{"compound": "hexagonal Zr6OsSb2", "space_group": "P-62m", "method": "the bands' velocities (r²SCAN, with PBEsol's spin-orbit correction)", "r2SCAN plasma energy including any spin-orbit correction [eV]": 2.85}
{"compound": "FePtO4", "space_group": "Cmmm", "method": "r²SCAN+U", "shear modulus μ [GPa]": 84, "tensile modulus [GPa]": 221}
{"compound": "stannite Cu2CoSnS4", "method": "r2SCAN meta-GGA", "calculated density [g/cc]": 4.63, "decomposition energy (negative if stable) [meV/atom]": -8, "measured": "density = 4.577 g/cm³ (tetragonal, calculated from lattice parameters, X-ray)"}
{"compound": "CaRuO3", "space_group": "Pnma", "method": "r²SCAN, for the best-conducting or the mean polarisation", "E_pl of the lowest plasmon mode (best-conducting or average polarization) [eV]": 1.36}
{"compound": "rhombohedral Na8Ag3", "space_group": "R-3m", "method": "r²SCAN+rVV10", "enthalpy of formation [eV per atom]": 0.08}
{"compound": "cubic Sr3CdO4", "space_group": "Pm-3m", "method": "HSE06 hybrid DFT", "magnetic moment per atom [μB per atom]": 0.00}
{"compound": "orthorhombic Ti4GaN2", "space_group": "Cmcm", "method": "anisotropic Eliashberg theory in r²SCAN", "superconducting transition temperature from anisotropic Eliashberg theory with the r2SCAN functional [K]": 0.0}
{"compound": "trigonal Y5N4", "space_group": "P-3m1", "method": "r2SCAN meta-GGA", "enthalpy of formation [eV per atom]": -1.72}
{"compound": "orthorhombic CaNiRuB2", "space_group": "Fdd2", "method": "r2SCAN meta-GGA", "ratio of the two largest principal plasma energies (smaller/larger)": 0.80, "planar-surface α_s [%]": 49, "luminous transmittance in daylight (10 nm film) [%]": 24, "plasmonic FOM (−Re ε/Im ε) at 633 nm": 0.00, "reflectivity at 633 nm [%]": 50, "difference in %R between polarizations (λ = 633 nm) [points]": 2}
{"compound": "orthorhombic LiGaS2", "space_group": "Pna21", "method": "r²SCAN with independent particles and HSE06's gap, where absorption reaches 1 per μm", "photon energy at α = 1 × 10⁴ cm⁻¹ [eV]": 4.31}
{"compound": "tetragonal SrPd2Au4", "space_group": "I4/mmm", "system": "(301) surface plane", "method": "r2SCAN meta-GGA", "work function [eV]": 4.10}
{"compound": "tetragonal CaVO2", "space_group": "I41/amd", "method": "r²SCAN+U", "maximum local magnetic moment [μB]": 2.21, "spontaneous magnetization [T]": 0.00, "energy gain of the FM state over the most stable alternative spin configuration [meV per magnetic atom]": -109}